PET-OMat-S (machine-learned potential) predicts that Ba4Pt2ZnCuSb4 (Imm2) (-3% uniaxial strain along [001], other dimensions held) has an energy relative to the unstrained cell of 7.851 meV/atom and a uniaxial stress, positive in tension of -2.830 GPa. vdW-DF3-opt1 predicts that cubic sodium antimonide (Fm$\bar{3}$m) (uniaxial [001] strain of +0.5%) has an energy relative to the unstrained cell of 0.021 meV/atom and a uniaxial stress, positive in tension of 0.047 GPa. PBEsol predicts that GeSi$_2$Sn (Cc) (uniaxial [001] strain of -2%) has an energy relative to the unstrained cell of 3.580 meV/atom and a uniaxial stress, positive in tension of -2.404 GPa. MACE-MPA-0 (machine-learned potential) predicts that YMn2Ga2C (P4/mmm) (-1% uniaxial strain along [100]) has an energy relative to the unstrained cell of 0.958 meV/atom and a uniaxial stress, positive in tension of -2.131 GPa. r2SCAN gives Al2PSb (P3m1) (+3% uniaxial strain along [11-20], other dimensions held) an energy relative to the unstrained cell of 8.203 meV/atom and a uniaxial stress, positive in tension of 3.460 GPa. LDA predicts that Na3TeF (Pm-3m) (-2.4% biaxial strain in the (001) plane, other dimensions held) has an energy relative to the unstrained cell of 6.756 meV/atom and a mean in-plane stress, positive in tension of -2.529 GPa. HSE06 predicts that HfZr2Co3Zn3In3 (Imm2) (+1% biaxial strain in the (001) plane) has an energy relative to the unstrained cell of 0.982 meV/atom and a mean in-plane stress, positive in tension of 0.963 GPa. optPBE-vdW predicts that zinc tin antimonide (ZnSnSb$_2$) (I$\bar{4}$2d) (under biaxial strain of +2.4% in the (001) plane) has an energy relative to the unstrained cell of 6.254 meV/atom and a mean in-plane stress, positive in tension of 1.281 GPa. LDA gives Mg$_4$Se$_3$Te (Cm) (uniaxial [010] strain of -0.5%) an energy relative to the unstrained cell of 0.087 meV/atom and a uniaxial stress, positive in tension of -0.201 GPa. PET-OMAD-S (machine-learned potential) gives beta-CCuNS (P6$_3$mc) (under +5.4% shear between [0001] and [1$\bar{1}$00]) an energy relative to the unstrained cell of 1.265 meV/atom and a shear stress of 0.451 GPa. MACE-MPA-0+D3(BJ) (machine-learned potential) predicts that Ga$_2$STe (P6$_3$mc) (under biaxial strain of +1.6% in the (0001) plane) has an energy relative to the unstrained cell of 2.917 meV/atom and a mean in-plane stress, positive in tension of 1.131 GPa. r2SCAN+D3(BJ)-ATM predicts that As$_2$Ca$_2$Sr (P$\bar{3}$m1) (ε$_{biax}$ = +2.4% in the (0001) plane, all other strains zero) has an energy relative to the unstrained cell of 11.29 meV/atom and a mean in-plane stress, positive in tension of 2.381 GPa. PET-MAD-S 1.6 (machine-learned potential) gives AlIn3NP3 (Cm) (+3.6% shear strain between [100] and [010]) an energy relative to the unstrained cell of 2.556 meV/atom and a shear stress of 1.097 GPa. PBEsol gives GeO$_4$Ti (I$\bar{4}$m2) (under biaxial strain of +1% in the (001) plane) an energy relative to the unstrained cell of 1.797 meV/atom and a mean in-plane stress, positive in tension of 2.818 GPa. PBEsol gives Rb2Ag2SeTe (P-6m2) (-1% biaxial strain in the (10-10) plane) an energy relative to the unstrained cell of 0.923 meV/atom and a mean in-plane stress, positive in tension of -0.491 GPa. r2SCANh gives Hg$_3$Se$_4$Zn (R3m) (under biaxial strain of +1% in the (11$\bar{2}$0) plane) an energy relative to the unstrained cell of 1.521 meV/atom and a mean in-plane stress, positive in tension of 0.873 GPa.